First-principles data

compound & symmetry & case & functional & remark & result \\
\hline
Sc & Fm-3m & (111) surface, 5.4 Å film & PET-MAD-S 1.6 (machine-learned potential) & - & surface energy 1.29 J/m2 \\
Na4MoWO8 & F-43m & - & r2SCAN meta-GGA & doubtful: it includes the strain energy of another functional's geometry & energy of mixing from Na2MoO4 and Na2WO4 in the Fd-3m structure 0.011 meV/atom \\
C14 YOs$_{2}$ & P6$_{3}$/mmc, no. 194 & (10-10) face, 4.5 Å slab & GGA-PBEsol & - & density of states within about 0.2 eV of the Fermi level 1.391 states/eV per atom \\
ordered Hf$_{0.5}$Zr$_{0.5}$S$_{2}$ & C2/m, no. 12 & 2D sheet, 1-layer & r²SCAN+D3(BJ) & - & cleavage energy 0.33 J/m2 \\